lone Co adatom on 3% biaxially compressed Ir(111) / r2SCAN+rVV10 / d_min(adatom–Ir) at the saddle point of the lowest-energy hopping path: 2.40 Å / adatom height at the transition state of the easiest hop, relative to the clean surface's outermost atom: 1.99 Å / net atomic charge from Bader analysis at the saddle of the easiest hop: 0.51 e / magnitude of the Hirshfeld atomic spin population N↑ − N↓ of the adatom at the easiest hop's saddle point: 2.24 μB